Computed values

BeCd$_{2}$HgTe$_{4}$ in I-42m
functional: TPSSh
energy of mixing from BeCd3Te4 and BeHg3Te4 in the I-42m structure: 0.646 meV/atom